Calculations on a (310)-oriented orthorhombic K2BaTe2 surface (Pnma) with r²SCAN+rVV10 yield an E_surf of 0.38 J m⁻².

With rev-vdW-DF2, we obtain for trigonal ordered BSe0.5S0.5 (P3m1) a net magnetization of 0.00 μB per atom.

Calculations on a (010)-oriented orthorhombic Pd2B surface (Pnnm) with DFT (PBE) yield an E_surf of 1.53 J m⁻².

With r2SCAN meta-GGA, we obtain for hexagonal K2ThH6 (P-62m) a formation enthalpy of -0.43 eV per atom.

With r2SCAN meta-GGA, we obtain for tetragonal SmTmBC2 (I4mm) (remark: 4f moments left out) a net magnetization of 0.00 μB per atom.

Calculations on cubic CaGa2O4 (Fd-3m) with r2SCAN meta-GGA yield a ρ of 4.93 g cm⁻³ and a cohesive energy per atom of 5.10 eV per atom.

With r²SCAN+rVV10, we obtain for hexagonal ZrAuGa (P-6m2) a formation enthalpy of -0.68 eV per atom.

With r2SCAN meta-GGA, we obtain for tetragonal Ir3Zn (I4/mmm) a net magnetization of 0.00 μB per atom.

Calculations on Ba3NiSi (P-6m2) with r²SCAN+rVV10 yield a cell volume per atom of 38.8 Å³ per atom.

Calculations on a (10-2)-oriented monoclinic Cs2SnO2 surface (P21/c) with r²SCAN+rVV10 yield an E_surf of 0.20 J m⁻².

With r²SCAN+rVV10, we obtain for LaAcTh10 (P3m1) (no spin) a formation enthalpy of 0.02 eV per atom.

Calculations on hexagonal LiIO3 (P63) with r²SCAN+rVV10 yield a formation enthalpy of -1.05 eV per atom. As measured, it has a formation enthalpy of -120.31 kcal/mol (298 K).

With VASP (PBE, half hole), we obtain for the H3C–Si(NH)–O–Si–CN dimer on a surface strained by +1.5% a N 1s BE shift of -0.88 eV and a Si 2p binding energy shift of the left atom of 1.08 eV.

Calculations on a substitutional phosphorus impurity at the sulfur site in monoclinic CsAlS2 (C2/c) with r²SCAN, against HSE06's band edges yield a defect donor level below the conduction band edge of 3.64 eV, an EA − EV of 2.00 eV and a depth of the defect's deepest level from the nearer band edge of 2.00 eV.

With r²SCAN+rVV10, we obtain for a (001)-oriented tetragonal NaNiSi surface (P4/nmm) (spin-unpolarized) an electron work function of 2.11 eV.

Calculations on triclinic RhTaF8 (P-1) with r²SCAN+rVV10 yield a formation enthalpy of -2.80 eV per atom.

With HSE06, with the vacuum from r²SCAN+rVV10, we obtain for a (01-12)-oriented rhombohedral CaSiF6 surface (R-3) a HSE06-calculated ionization energy (IE) of 11.16 eV and a depth of the HSE06 conduction band edge below the vacuum level at the most stable surface of 0.93 eV.

With r²SCAN+rVV10, we obtain for LiBi2Th4Te3 (R-3m) a net magnetization of 0.00 μB per atom.

With r²SCAN+rVV10, we obtain for LaNi2Si2 (I4/mmm) a ρ of 6.43 g cm⁻³, a ΔE vs. competing phases of -12 meV/atom, a cohesive energy per atom of 5.52 eV per atom and a DOS(EF) of 0.71 per eV per atom.

Calculations on a crystal of CuI grown at anion share 0.85 and a temperature of 300 °C, with zinc doping of 10^15 per cm³ with VASP (PBEsol with hybrid band edges) yield a log10 of the free hole concentration p in cm⁻³ of 19.13, an acceptor depth of 0.150 eV and a log₁₀ of the charge carried by compensating defects in e per cm³ of 17.55.

Calculations on orthorhombic CsLiWO4 (C2221) with r2SCAN meta-GGA yield a cell volume per atom of 20.9 Å³ per atom.

With r²SCAN+rVV10, we obtain for ilmenite-type TiSnO3 (R-3) a formation enthalpy of -2.60 eV per atom.

With r2SCAN meta-GGA, we obtain for rhombohedral SmPdCu4 (R3m) a cell volume per atom of 15.2 Å³ per atom.

Calculations on WSe2 doped to 10^17.1 cm⁻³ with arsenic, grown at 1100 °C in 10^−3.5 bar of hydrogen with the anion chemical potential a fraction 0.15 of the way from the anion-poor to the anion-rich limit, and subsequently annealed at 425 °C with VASP (PBEsol with hybrid band edges) (remark: in holes, at the solubility limit) yield a log10 of the doping limit per cubic centimeter of 18.67.

Calculations on a (001)-oriented tetragonal Na2RaSrAs2 surface (P4/nmm) with HSE06, with the vacuum from r²SCAN+rVV10 yield a HSE06-calculated ionization energy (IE) of 1.84 eV and a HSE06 electron affinity of 0.81 eV.

With RPBE, we obtain for a (201)-oriented tetragonal LaPt3P surface (P4/nmm) a C adsorption energy (RPBE) of 2.79 eV, a CH3 adsorption energy (RPBE) of 0.45 eV and a RPBE ΔΔE_ads (C − CH3) of 2.33 eV.

Calculations on orthorhombic Ca3GeO4Cl2 (Pnma) with DD-r²SCANH with spin-orbit coupling yield a DD-r2SCANH minimum direct gap minus fundamental gap of 0.00 eV.

With our DFT code (PBEsol), we obtain for Si: silicon with 1 B and 1 F added, and 3 Si removed, in charge state −1, structure 386759 an energy referenced to the starting point of 0.15 eV.

With our DFT code (LDA), we obtain for the Ag–MgS–InP(110) heterostructure with 2 atomic planes of MgS an electron barrier Φe of 0.932 eV, a log10 of the midgap density of states of 13.07 per eV and cm², a separation work of 1.34 J m⁻² and a Schottky pinning parameter S of 0.44.

With r2SCAN meta-GGA, we obtain for a (103)-oriented tetragonal BaRuGe3 surface (I4mm) an E_surf of 0.90 J m⁻².

With our DFT code (PBEsol), we obtain for HfO2: the (−111) surface of monoclinic HfO2 with 1 N, 1 O and 2 H added, structure 86dee6 an energy referenced to the starting point of -4.85 eV.

With r2SCAN meta-GGA, we obtain for Y3Pd4 (R-3) a cell volume per atom of 20.6 Å³ per atom.